First-principles data

formula  case  method  mean length of the Al atom's bonds to the host (in the top atomic layer) [Å]  mean length of the Al atom's bonds to the host (in the third atomic layer (between the dimer rows)) [Å]  mean length of the Al atom's bonds to the host (in the fourth atomic layer (between the dimer rows)) [Å]  mean length of the Al atom's bonds to the host (in the sixth atomic layer) [Å]  mean length of the Al atom's bonds to the host (in the ninth atomic layer) [Å]
clean Si(001)-(2×1) surface, ε_xx = ε_yy = −3.0%  neutral Al atom on Si's site, 2.22 nm² supercell  r2SCAN+rVV10  2.40  2.44  2.43  2.40  2.39